Q: What does DFT-PBE give for the (110) surface of elpasolite Cs2KScCl6 in Fm-3m (7.8 Å film)?
A: The E_vac − E_VBM is 6.45 eV.

Q: What does DFT-PBEsol give for the (0001) surface of In2S3 in R-3c (8.9 Å film)?
A: The E_vac − E_VBM is 6.85 eV.

Task: estimate the DFT-PBEsol result for the (0 0 1) surface of AgLuSe2 in P212121, #19 (20.1 Å film).
Answer: E_vac − E_VBM 5.76 eV

Task: estimate the r²SCAN+D3(BJ) result for the (11-20) surface of Al2CS in P3m1, #156 (8.6 Å film).
Answer: E_vac − E_VBM 4.84 eV

Q: What does DFT (LDA) give for the (10-10) surface of wurtzite aluminum phosphide (6.6 Å film)?
A: The E_vac − E_VBM is 5.90 eV.

When SnO (P4/nmm) is measured, the ionisation energy is 4.65 eV (film, p-type, measured in air, photoelectron spectroscopy in air).
Task: estimate the PBE+D3 result for a two-dimensional structure of tin monoxide in Pmn21, #31 (3 layers).
Answer: E_vac − E_VBM 4.80 eV

Q: What does revTPSS give for the (11-20) surface of BaSrCuO2Br in R3m (8.2 Å film)?
A: The E_vac − E_VBM is 2.94 eV.

Task: estimate the DFT-PBEsol result for the (0001) surface of AuCu3O2 in R-3m (5.8 Å film).
Answer: E_vac − E_VBM 5.57 eV

Q: What does DFT-PBEsol give for the (11-20) surface of AgIrLa2Sb2 in R3m, #160 (7.1 Å film)?
A: The E_vac − E_VBM is 3.71 eV.

Experiment gives SnS2 (P-3m1) an ionisation energy of 6.44 eV (single crystal, 300 K, slight surface contamination, possible band bending, XPS).
Q: What does TPSS give for a two-dimensional structure of 4H-tin disulfide (2 layers)?
A: The E_vac − E_VBM is 6.79 eV.

Task: estimate the DFT-r2SCAN result for the (11-20) surface of GaInNSb in R3m, #160 (3.9 Å film).
Answer: E_vac − E_VBM 5.27 eV

Task: estimate the DFT (LDA) result for the (11-20) surface of SbAs in R3m (6.1 Å film).
Answer: E_vac − E_VBM 4.96 eV

Q: What does DFT-PBEsol give for a neutral Se antisite on the S site (site 2 of 4) in a sheet of Hf3S4Se2 (27-atom cell) (remark: doubtful)?
A: The E_vac − E_VBM is 5.84 eV.

Task: estimate the DFT-PBEsol result for a slab cut parallel to the (001) plane of germanium dioxide (about 11 Å thick, with S for the outermost O).
Answer: E_vac − E_VBM 6.65 eV

In experiments on CuInS2 (I-42d), the ionisation energy is 5.05 eV.
Q: What does DFT-PBEsol give for the (1 1 0) surface of chalcopyrite copper indium sulfide (7.8 Å film)?
A: The E_vac − E_VBM is 5.14 eV.

Q: What does PBEsol+D3(BJ) give for the (10-10) surface of 4H-SiC in P63mc (10.7 Å film, hydrogen-capped)?
A: The E_vac − E_VBM is 4.95 eV.

Task: estimate the DFT-PBEsol result for a two-dimensional structure of ReVSe2S2 (remark: doubtful).
Answer: E_vac − E_VBM 5.41 eV

Task: estimate the RPBE result for Sb substituting for S in a sheet of In2SeS (25% Sb).
Answer: E_vac − E_VBM 5.52 eV

Q: What does DFT-PBEsol give for the (1 0 0) surface of barium tritelluride in P-421m, #113 (7.9 Å film)?
A: The E_vac − E_VBM is 5.21 eV.

Q: What does DFT-PBEsol give for the (0001) surface of ilmenite-type lithium tantalate in R-3, #148 (9.7 Å film)?
A: The E_vac − E_VBM is 6.78 eV.

Task: estimate the HSE06@PBE result for the (1 1 0) surface of thortveitite-type magnesium pyroarsenate (15.3 Å film).
Answer: E_vac − E_VBM 9.02 eV

Q: What does HSE06+D4 give for a two-dimensional structure of InLuAsCl (remark: doubtful)?
A: The E_vac − E_VBM is 5.17 eV.

Q: What does HSE06@PBE give for the (0 1 0) surface of orthorhombic zinc monoantimonide (11.7 Å film)?
A: The E_vac − E_VBM is 4.72 eV.

Task: estimate the MS2 result for the (110) surface of zinc-blende SnC in F-43m (10.8 Å film, hydrogen-capped).
Answer: E_vac − E_VBM 4.63 eV

Task: estimate the WC result for a slab cut parallel to the (010) plane of lead telluride (about 8 Å thick, with S for the outermost Te).
Answer: E_vac − E_VBM 4.79 eV

Measurements on GaSe (phase not stated) find an ionisation energy of 5.4 eV.
Q: What does HSE06@PBE give for a two-dimensional structure of β-gallium selenide in P63/mmc, #194 (1 layer)?
A: The E_vac − E_VBM is 6.32 eV.

Task: estimate the RPBE result for the (0 0 1) surface of Al4SiO8 in C2/m, #12 (14.8 Å film).
Answer: E_vac − E_VBM 6.40 eV

Q: What does DFT-PBE give for a two-dimensional structure of Hf2PS2Cl (remark: doubtful)?
A: The E_vac − E_VBM is 5.30 eV.

Q: What does HSE06@PBE give for the (11-20) surface of CuPt-ordered In2PAs (8.5 Å film)?
A: The E_vac − E_VBM is 5.39 eV.

Task: estimate the DFT-PBE result for the (001) surface of AgTcO4 in I41/a (5.5 Å film).
Answer: E_vac − E_VBM 6.78 eV

Q: What does TPSS give for the (100) surface of ZrO2 in P42/nmc (5.4 Å film)?
A: The E_vac − E_VBM is 4.66 eV.

Q: What does PBE+D3(BJ) give for a sheet of BiSbSeTe2 in R3m (2 layers) (remark: doubtful)?
A: The E_vac − E_VBM is 4.98 eV.